First-principles data

Task: estimate the r²SCAN+rVV10 result for HBr/Ge(100)-(2×1) with SH and H on opposite ends of each dimer and every SH on the same side of the row (0.78 intact molecules per nm²).
Answer: shortest hydrogen bond (Br-H···S, from the adsorbate's H to the acceptor) 2.06 Å and largest change in Br-H bond length on adsorption 0.072 Å

Task: estimate the LDA result for a 4-layer stack of GaS in AbbA CaaC BccB CbbC stacking (anion positions in capital letters, lowest atomic plane first) (remark: not checked against measurements; the LDA lacks long-range dispersion).
Answer: interlayer binding energy (per interface) 8.46 meV/Å²